DFT results

Within r²SCAN+D4, v_Na^{0} in F3HgNa (space group R3c) (vs. pure elements, 40 atoms/cell) is found to have a defect formation enthalpy ΔHf of 6.14 eV.

A neutral B vacancy in Ba2CaPt7B2 (space group C2/m) (36-atom cell, from the pure elements) was studied in GGA-PBEsol, where its defect formation enthalpy ΔHf equals 1.37 eV.

Within r²SCAN+SOC, Ti_As^{0} (next to 3 Ti and 3 Zr) in As2Sb2TiZr3 (space group P3m1) (vs. pure elements, 32 atoms/cell) (remark: doubtful: it includes the strain energy of another functional's geometry) is found to have a defect formation enthalpy ΔHf of 4.46 eV.

A neutral Zr vacancy in PbRu2ZrO6 (space group R3) (40-atom cell, from the pure elements) was studied in r²SCAN, where its defect formation enthalpy ΔHf equals 6.75 eV.

Within LDA, Zr_i^{0} in Hf4S10Zr (space group P-3m1) (vs. pure elements, 60 atoms/cell) (remark: doubtful: it includes the strain energy of another functional's geometry) is found to have a defect formation enthalpy ΔHf of -2.20 eV.

A neutral Mn vacancy (site 2 of 3) in Mn3Se4Te2 (space group P3m1) (36-atom cell, from the pure elements) was studied in rVV10, where its defect formation enthalpy ΔHf equals 2.66 eV.

Within GGA-PBEsol, v_Br^{0} (next to 8 Br, 2 La, 1 Na and 1 Sr) in Br6LaNaSr (space group P3) (vs. pure elements, 27 atoms/cell) is found to have a defect formation enthalpy ΔHf of 3.61 eV.

A neutral Al vacancy in Zr3Rh2AuAl3 (space group P-62m) (27-atom cell, from the pure elements) was studied in r²SCAN, where its defect formation enthalpy ΔHf equals 2.25 eV.

Within GGA-PBEsol, v_Al^{0} (site 1 of 3) in Al3As6BIn2 (space group Cm) (vs. pure elements, 36 atoms/cell) is found to have a defect formation enthalpy ΔHf of 3.30 eV.

O_i^{0} in Nb2Rh3Ta (space group P4/mmm) (vs. pure elements, 24 atoms/cell) was studied in SevenNet-0 (machine-learned potential), where its defect formation enthalpy ΔHf equals -0.76 eV.

V_Ga^{0} (next to 1 As, 1 P and 2 Sb) in AsGa4PSb2 (space group Amm2) (vs. pure elements, 32 atoms/cell) was studied in r²SCAN+D4 (remark: doubtful), where its defect formation enthalpy ΔHf equals 2.69 eV.

Pt_i^{0} in AgPtSr4 (space group P4/mmm) (vs. pure elements, 24 atoms/cell) was studied in HSE (remark: doubtful: it includes the strain energy of another functional's geometry), where its defect formation enthalpy ΔHf equals -2.12 eV.